| Crystal | Symmetry | Case | Theory | Remark | Result |
|---|---|---|---|---|---|
| ordered InP0.5As0.5 | Pca21 | (100)-oriented surface, 7.3 Å thick film | DFT (PBEsol) | - | ionization potential 5.26 eV |
| MnAg7AuCu2 | Cm | - | MACE-MPA-0 (machine-learned potential) | - | VRH shear modulus G 27.56 GPa; E_Hill 75.28 GPa; highest Gamma-point phonon wavenumber of the calculated cell 168.9 cm⁻¹; excess enthalpy over a mechanical mixture of C2/m MnAu8Cu2 and C2/m MnAg8Cu2 -13.92 meV atom⁻¹; VRH Poisson's ratio 0.366; speed of sound (longitudinal, polycrystalline) 3.569 km/s |
| NbSnS2Se2 | C2/m | - | HSEsol | - | calculated band gap 0.00 eV |
| Mg2RuPt9 | P4/mmm | - | HSE12s | - | DOS within ~0.4 eV of EF 0.601 states/eV per atom |
| La2Y2Sc2O9 | Cm | Sc_{Y}⁰ center (7-fold site), 30 atoms per supercell, pure elements as reference | DFT (PBEsol) | doubtful: a reported test of magnetic order or of stability may not show what is said of it | ΔEf -0.20 eV |
| ZrPtSe2Te2 | P3m1 | V_{Zr}⁰ center (next to 6 Se), 36 atoms per supercell, pure elements as reference | HSE06 hybrid DFT | doubtful: it includes the strain energy of another functional's geometry | ΔEf 6.92 eV |
| Nb3W3Mo2 | Immm | (100)-oriented surface, 9.0 Å thick film | DFT (PBEsol) | - | workfunction 4.62 eV |
| Mg2Ga2S5 | P-3m1 | V_{Ga}⁰ center, 36-atom host supercell | HSE06+D3(BJ) | - | calculated largest spacing between adjacent energy levels near the Fermi level 1.248 eV; calculated energy gap between occupied and unoccupied states 1.248 eV; total spin moment per cell 3 Bohr magnetons; highest spin magnetic moment among all atomic sites 1.345 Bohr magnetons |
| FeCo3Ga2 | P4/mmm | Cu_{Fe} center, substitution level 1/4 | r2SCAN meta-GGA | doubtful | highest spin magnetic moment among all atomic sites 3.070 Bohr magnetons |
| Sc5TiIn6 | Immm | (001) surface, 19.9 Å film | r2SCAN meta-GGA | doubtful | magnetic moment 0.29 μ_B/atom |
| W4SnS10 | Cm | 2D slab, 2-layer slab | rVV10 | - | workfunction 5.58 eV |
| MgSn5Te6 | C2/m | (010) surface, 19.8 Å film | r2SCAN meta-GGA | - | electron affinity 4.15 eV |
| TiMo3 | Fm-3m | (110)-oriented surface, 6.6 Å thick film | r2SCAN meta-GGA | - | surface energy γ 2.82 J/m2 |
| ZnN6 | P1 | C_{N} center (site 5 of 8), substitution level 1/24 | r2SCAN meta-GGA | - | ΔE_sub 2.01 eV |
| Hf2AlN | R-3m | Al_{i}⁰ center, 28-atom host supercell | r2SCAN meta-GGA | - | DOS within ~0.4 eV of EF 0.410 states/eV per atom |
| LaAuZn2Ge | I4mm | (100)-oriented surface, 6.3 Å thick film | PET-OMat-S (machine-learned potential) | doubtful: the cell's symmetry or starting geometry may have kept it from a lower structure | surface energy γ 1.00 J/m2 |
| LaAlSi2 | P-3m1 | (11-20)-oriented surface, 8.3 Å thick film | HISS+SOC | - | workfunction 3.43 eV |
| SnPt3Se8 | P-3m1 | P_{Se} center (site 1 of 4), substitution level 1/32 | r2SCAN+D3(BJ) | - | cell parameter a 3.751 Å; unit-cell parameter c 21.70 Å; mean distance between the dopant and its 3 nearest neighbours 2.401 Å; ΔV_atom/V_atom -1.188 % |
| La5As4Bi | I4/mmm | (110)-oriented surface, 9.3 Å thick film | rev-vdW-DF2 | - | calculated band gap 0.00 eV |
| Nb6WRh | I4/mmm | - | HSE06 hybrid DFT | - | DOS within ~0.4 eV of EF 0.577 states/eV per atom |
| W2CoPt | I4/mmm | - | HSE03+SOC | - | calculated band gap 0.00 eV |
| Fe3As | Pm-3m | (111)-oriented surface, 4.1 Å thick film | DFT (PBEsol) | doubtful | degree of spin polarisation around EF -3.08 %; magnetocrystalline anisotropy K per atom (K > 0 for an easy axis) 0.149 meV atom⁻¹ |
| HfTiS3Se | Cm | Te substituting for S (site 6 of 6), 1 in 18 | MACE-MPA-0+D3(BJ) (machine-learned potential) | - | ΔE_sub 1.10 eV |
| Nb5Mn4Ru | P4/mmm | (110)-oriented surface, 4.3 Å thick film | DFT (PBEsol) | - | magnetic moment 0.33 μ_B/atom |
| In3Ga2ScN6 | Pmm2 | - | HSE06 hybrid DFT | - | calculated band gap 1.82 eV |
| alpha-MoB2 | P6/mmm | Li substituting for Mo, 1 in 18 | DFT (PBEsol) | - | DOS within ~0.4 eV of EF 0.458 states/eV per atom |
| ordered BiSbS1.5Se1.5 | - | 2D slab | HSE06 hybrid DFT | - | cell parameter a 3.974 Å; b 11.19 Å; vertical distance between the top and bottom atoms 5.093 Å |
| Cu2ZnSiSe2Te2 | C2 | Sb substituting for Te, 1 in 12 | r2SCAN meta-GGA | - | ΔE_sub 1.00 eV |
| Ca3LaAl8 | R3m | neutral Al vacancy (site 2 of 4), 48-atom cell, from the pure elements | HSE06 hybrid DFT | doubtful: it includes the strain energy of another functional's geometry | ΔEf 1.44 eV |
| CdHgAsBr | Pmma | 2D slab, 1-layer | rVV10 | - | cleaving energy 0.42 J/m2 |
| chalcopyrite MgSiP2 | I-42d | Na substituting for Mg, 1 in 16 | DFT (PBEsol) | doubtful: the moment doesn't fit the electron count, so bands are partly filled on this k-mesh | total spin moment per cell 0.750 Bohr magnetons; highest spin magnetic moment among all atomic sites 0.062 Bohr magnetons |
| FeRu3P4 | C2 | - | r2SCAN meta-GGA | - | transverse elastic wave velocity in the polycrystal 2.551 km/s; ΘD (elastic) 363.6 K |